DFT results

r2SCAN gives Si on Y's site next to Zr on Y's site in cubic Y2O3 (Ia-3) (in its lowest form at each charge) (remark: the pair may not be bound; its two charges lie on unlike sites or axes; not checked against measurements) a charge-state transition level (+2/0) referenced to the VBM of 3.60 eV, a pressure dependence of the (+2/0) level above EV, d(ET − EV)/dP of 29 meV/GPa and a pressure derivative of the (+2/0) level depth below the conduction-band minimum of -2 meV/GPa. HISS predicts that Ge_{La} in hexagonal lanthanum oxide (P-3m1) (net spin 1 μB at charge -2 and 0 μB at charge -3) (remark: one charge is never the lowest (negative U); it has rearranged away from the named sites; this method missed its lab check) has a charge-state transition level (-2/-3) referenced to the VBM of 4.80 eV and a charge-state transition level (-2/-3) under the CBM of 1.09 eV. DD-r²SCAN gives the H_{i}–Ga_{As} complex in gallium arsenide (GaAs) (in its lowest form at each charge) (remark: the spin is unsure) a charge-state transition level (+1/0) referenced to the VBM of 0.11 eV, a pressure dependence of the (+1/0) level above EV, d(ET − EV)/dP of -20 meV/GPa and a pressure derivative of the (+1/0) level depth below the conduction-band minimum of 133 meV/GPa. DD-RSH-CAM gives Ru_{Ga} in AlGaSb2 (P-4m2) (an ordered alloy) (remark: spin-orbit coupling matters here, and is left out; less sure for a partly filled d or f shell) a charge-state transition level (+1/0) referenced to the VBM of 0.37 eV, a charge-state transition level (+1/0) under the CBM of 0.79 eV, a charge-state transition level (0/-1) referenced to the VBM of 0.64 eV and a charge-state transition level (0/-1) under the CBM of 0.52 eV. r2SCAN predicts that the C_{i}–Pt_{Si} complex in silicon (Si) (net spin 0 μB at charge 0 and 1 μB at charge -1, in a metastable form at charge -1) (remark: the same atoms are lower as another defect; the spin is unsure; this method missed its lab check) has a charge-state transition level (0/-1) referenced to the VBM of 0.51 eV and a charge-state transition level (0/-1) under the CBM of 0.27 eV. HSE06 predicts that Rh_{La} in rhombohedral perovskite lanthanum aluminate (remark: less sure for a partly filled d or f shell; r2SCAN misplaces the host's 4f levels; the host's gap may be too narrow) has a charge-state transition level (+2/0) referenced to the VBM of 0.79 eV, a charge-state transition level (+2/0) under the CBM of 4.69 eV, a charge-state transition level (0/-1) referenced to the VBM of 2.57 eV, a charge-state transition level (0/-1) under the CBM of 2.91 eV, a charge-state transition level (-1/-2) referenced to the VBM of 3.24 eV and a charge-state transition level (-1/-2) under the CBM of 2.23 eV. r²SCAN with HSE06 band edges predicts that P on O's site in monoclinic ZrO2 (P21/c) (on the 4e site with 3 Zr + 1 O neighbours at a mean 2.21 Å) (remark: an unsure finite-size correction; the host's gap may be too narrow; this method missed its lab check) has a charge-state transition level (+7/+5) referenced to the VBM of 2.07 eV and a charge-state transition level (+7/+5) under the CBM of 3.13 eV. r²SCAN with HSE06 band edges predicts that Mn_{B} in zinc-blende boron phosphide (remark: less sure for a partly filled d or f shell; this method missed its lab check) has a charge-state transition level (+1/0) referenced to the VBM of 0.33 eV and a charge-state transition level (+1/0) under the CBM of 1.63 eV.